Computed values

amorphous 2:1:1 indium-gallium-zinc oxide, In atom (bonded to 6 O at 2.10 to 2.45 Å), defect-free, quenched sample 6 / r2SCAN (remark: such values missed their lab check, which had only other elements; a learned potential made the glass) / ¹¹⁵In NMR quadrupolar coupling parameter C_Q -189 MHz / EFG tensor asymmetry 0.51
non-crystalline InGaZnO4, In atom (bonded to 5 O; 3.92 Å from the defect) at an O vacancy holding two H (charge 0; as two H on metals; the missing O was bonded to 2 In and 1 Ga; nearest metals In at 2.0 Å, Ga at 2.0 Å, In at 2.9 Å, Ga at 3.6 Å and Ga at 3.9 Å) / r2SCAN (remark: such values missed their lab check, which had only other elements; a learned potential made the glass; includes a lasting rearrangement of the glass) / ¹¹⁵In NMR quadrupolar coupling parameter C_Q -145 MHz / EFG tensor asymmetry 0.60